DFT results

NbPtS2Se2 [Pm], sheet, 2 layers
functional: HSEsol
remark: doubtful
vacuum work function: 5.2 eV

In3Co2 [P-3m1]
functional: r2SCAN meta-GGA
density of states within about 0.4 eV of the Fermi energy: 0.702 states/eV per atom
spin polarization P close to the Fermi level: -56.32 %
highest spin moment of any atom: 1.181 Bohr magnetons

Al2AsN [Cm]
functional: DFT-LDA
electron effective mass m*: 0.20 m₀

Cd6SSe2Te3 [Pmm2], Sb dopant on a Se site, 1 in 4
functional: r²SCAN+rVV10
remark: doubtful: it includes the strain energy of another functional's geometry
substitution energy: 2.1 eV

La2Mg3Sr(110) [P4/mmm], 5.6 Å film
functional: HSE06 hybrid DFT
calculated bandgap energy: 0.0 eV

MoCrC [Ima2]
functional: SevenNet-l3i5 (machine-learned potential)
ΔE_mix vs. I4/mcm Cr2C and I4/mcm Mo2C: 74.02 meV/atom

WB2(10-11) [R-3m], 12.3 Å film
functional: r2SCAN meta-GGA
γ_surf: 2.9 J m-2

Cd3Mg3S4Te2 [Pm]
functional: AM05
calculated largest Eg near the Fermi energy: 0.999 eV
calculated electronic gap between occupied and empty levels: 0.999 eV

In2MgAs2(10-10) [P6_3/mmc], 10.5 Å film
functional: DFT (PBEsol)
remark: doubtful
density of states within about 0.2 eV of the Fermi energy: 0.613 states/eV per atom

Ag2Pd3Y3 [P6_3/mcm]
functional: BEEF-vdW
remark: doubtful: it includes the strain energy of another functional's geometry
enthalpy of formation: -0.6 eV/atom

ZnHg3CdS5 [Cm], neutral interstitial H, 30-atom cell
functional: r²SCAN+D3(BJ)-ATM
calculated electronic gap between occupied and empty levels: 0.000 eV

RuCs4O4(001) [I4/m], 8.8 Å film
functional: r2SCAN meta-GGA
remark: not the ground state
magnetic moment per atom: 0.2 μ_B/atom

Ti6ZnAs2 [P-62m], (10-10) surface, 17.8 Å film
functional: r2SCAN meta-GGA
vacuum work function: 3.8 eV

CaSb(10-10) [P6_3/mmc], 12.3 Å film
functional: revTPSS
calculated bandgap energy: 0.0 eV

Al2Mo2B7C [Fmm2], close pair
functional: HISS
remark: doubtful: it includes the strain energy of another functional's geometry
binding energy Eb of the defect pair (negative for attraction): 0.596 eV

Ti3AlN2 [P63/mmc], Bi substituting for Ti (6-fold site), 1 in 24
functional: r2SCAN meta-GGA
density of states within about 0.4 eV of the Fermi energy: 0.466 states/eV per atom